Mg2TaAl5 (I4/mmm)
functional: r2SCAN
mean atoms-in-molecules (AIM) charge on Mg: 1.48 e
mean atoms-in-molecules (AIM) charge on Ta: -0.90 e
mean atoms-in-molecules (AIM) charge on Al: -0.41 e

NiPd3As2 (Ibam, No. 72)
functional: r2SCAN
average QTAIM atomic volume of Ni: 10.6 Å3
average QTAIM atomic volume of Pd: 16.6 Å3
average QTAIM atomic volume of As: 15.7 Å3